[DFT (r2SCAN)] L21 AlMnRh2: K0 = 198 GPa
[r2SCAN+rVV10] NdScCl3 (space group C2/m): K0 = 26 GPa
[DFT (r2SCAN)] V4Ga2N (space group I41/amd): K0 = 157 GPa
[DFT (r2SCAN)] GaCoHf4 (space group P4/mcc, no. 124): K0 = 124 GPa